Computed values

formula & case & functional & remark & result \\
\hline
InGaZnO$_4$ in a low-density amorphous state at 4.75 g/cm³ & O atom (bonded to 2 Ga and 1 Zn at 1.82 to 1.94 Å) (the higher in coupling of 2 such), undefected host, quenched structure no. 6 & DFT-r2SCAN & such values missed their lab check; a learned potential made the glass & ¹⁷O NMR quadrupolar coupling parameter C_Q 6.01 MHz; electric field gradient asymmetry parameter 0.32 \\
amorphous SiO$_2$ with 4.1×10¹⁴ OH/cm² & reaction C3H9OSi* + H* → C3H10OSi at a full inhibitor layer of (dimethylamino)trimethylsilane (bound by SiMe3(NMe2) + H* → SiC3H9* + C2H7N; 2.8 per nm²), in-plane cell area 1.45 nm² & transition-state theory on rev-vdW-DF2//r2SCAN+rVV10 & r2SCAN+rVV10 missed its lab check on layers' densities and losses; a lower path may exist; an unconfirmed saddle; one patch of a glass that a learned potential made; the loss may only thin the layer; the slab has a lower form; with estimated vibrations & log10(net TOF / s⁻¹) at 150 °C, without competing reactions -3.7; log10(net TOF / s⁻¹) at 250 °C, without competing reactions -0.4; log10(net TOF / s⁻¹) at 350 °C, without competing reactions 1.9; log10(net TOF / s⁻¹) at 450 °C, without competing reactions 3.5 \\